LAK on r2SCAN geometries gives an O atom (bonded to 1 In, 1 Ga and 1 Zn; 3.24 Å from the defect) at an O vacancy (charge 0; the missing O was bonded to 2 In and 2 Zn; nearest metals In at 1.6 Å, In at 1.9 Å, Zn at 2.4 Å, Zn at 3.1 Å and Ga at 3.6 Å) in InGaZnO4 in a low-density amorphous state at 5.53 g/cm³ (remark: such values missed their lab check; a learned potential made the glass; the sign means little, as η is near 1) a ¹⁷O quadrupolar coupling constant C_Q of -3.57 MHz.